Calculated properties

Q: What does HSE06-D3//r2SCAN+rVV10 give for XeF2 on hydroxylated β-Ga2O3(010) (5.8 terminal and 5.8 bridging OH per nm²) (coverage 0.73 per nm², reacted: split into Xe (unbound) and 2 × F (on Ga), 2 Xe-F bonds opened) (remark: not checked against measurements; other products may be lower)?
A: The reaction energy for chemisorption from the gas, with reaction at the surface (negative = exothermic) is -1.41 eV.

Q: What does ωB97M-V//r2SCAN+rVV10 give for WF6 adsorption on the bare tetragonal-phase SrTiO3(001) slab, TiO2 termination (coverage 0.83 per nm², reacted: split into WOF5 (with O from the surface, on Ti) and F (on Sr and Ti), 1 W-F bond opened) (remark: not checked against measurements; the real surface's reconstruction is left out; other products may be lower)?
A: The reaction energy for chemisorption from the gas, with reaction at the surface (negative = exothermic) is -3.25 eV.

Q: What does RPBE-D3//r2SCAN+rVV10 give for Hf(NMe2)4 adsorbed on bare anatase TiO2(001) (coverage 0.78 per nm², reacted: split into HfC6H18N3 (on O and Ti) and C2H6N (on Ti), 1 Hf-N bond opened) (remark: not checked against measurements; the real surface's reconstruction is left out; the surface is metastable, as it has a lower form; other products may be lower)?
A: The reaction energy for chemisorption from the gas, with reaction at the surface (negative = exothermic) is -4.44 eV.

Task: estimate the HSE06-D3//r2SCAN+rVV10 result for SiMe3(NMe2) adsorbed on GaAs(100)-(2×2), ending in As dimers with one H each (coverage 0.78 per nm², reacted: SiC5H16N (with H from the surface, unbound)) (remark: not checked against measurements; other products may be lower).
Answer: reaction energy for chemisorption from the gas, with reaction at the surface (negative = exothermic) -0.94 eV

Task: estimate the rev-vdW-DF2 result for O3 on clean RuO2(110) (coverage 0.85 per nm², reacted: split into O2 (on Ru) and O (on Ru), 1 O-O bond opened) (remark: the same calculation in r2SCAN+rVV10 missed its lab check; other products may be lower).
Answer: reaction energy for chemisorption from the gas, with reaction at the surface (negative = exothermic) -3.81 eV

Task: estimate the RPBE-D3//r2SCAN+rVV10 result for adsorption structure of SiH3(NiPr2) on bare, non-hydroxylated m-HfO2(001) (coverage 0.95 per nm², reacted: split into SiC6H16N (on Hf and O) and H (on Hf), 1 Si-H bond opened) (remark: not checked against measurements; the surface is metastable, as it has a lower form; other products may be lower).
Answer: reaction energy for chemisorption from the gas, with reaction at the surface (negative = exothermic) -2.02 eV

Task: estimate the rev-vdW-DF2//r2SCAN+rVV10 result for TaCl5 on pristine hexagonal wurtzite ZnO(10-10) (coverage 0.75 per nm², reacted: split into TaCl3 (on O and Zn) and 2 × Cl (on Zn), 2 Ta-Cl bonds opened) (remark: not checked against measurements; other products may be lower).
Answer: reaction energy for chemisorption from the gas, with reaction at the surface (negative = exothermic) -3.47 eV

Q: What does rev-vdW-DF2//r2SCAN+rVV10 give for CO on clean Ge(111)-(2×2) with adatoms and rest atoms (coverage 0.60 per nm², reacted: its C on 2 Ge, inserted into a surface bond, and in the surface 1 Ge-Ge bond opened) (remark: the same calculation in r2SCAN+rVV10 missed its lab check; other products may be lower)?
A: The reaction energy for chemisorption from the gas, with reaction at the surface (negative = exothermic) is -0.30 eV.

Task: estimate the r2SCAN+rVV10 result for EtOH adsorbed on bare diamond(100), with symmetric dimers (2×1) (coverage 0.99 per nm², reacted: split into C2H5O (on C) and H (on C), 1 O-H bond opened) (remark: this method missed its lab check; other products may be lower).
Answer: reaction energy for chemisorption from the gas, with reaction at the surface (negative = exothermic) -3.58 eV

Task: estimate the RPBE-D3//r2SCAN+rVV10 result for hexafluoroacetylacetone (enol) adsorbed on Si(110), with one H on each top Si atom (coverage 0.80 per nm², reacted: C5H3O2F6 (with H from the surface, on Si)) (remark: not checked against measurements; other products may be lower).
Answer: reaction energy for chemisorption from the gas, with reaction at the surface (negative = exothermic) -1.09 eV

Task: estimate the ωB97M-V//r2SCAN+rVV10 result for BCl3 on bare (11-20)-oriented 4H-SiC (coverage 0.93 per nm², reacted: split into BCl2 (on C and Si) and Cl (on Si), 1 B-Cl bond opened) (remark: the same calculation in r2SCAN+rVV10 missed its lab check; other products may be lower).
Answer: reaction energy for chemisorption from the gas, with reaction at the surface (negative = exothermic) -3.60 eV

Task: estimate the ωB97M-V//r2SCAN+rVV10 result for SiH(NMe2)3 adsorbed on bare GaN(10-10) (coverage 1.01 per nm², reacted: split into SiC4H13N2 (on Ga and N) and C2H6N (on Ga), 1 Si-N bond opened) (remark: not checked against measurements; other products may be lower).
Answer: reaction energy for chemisorption from the gas, with reaction at the surface (negative = exothermic) -3.73 eV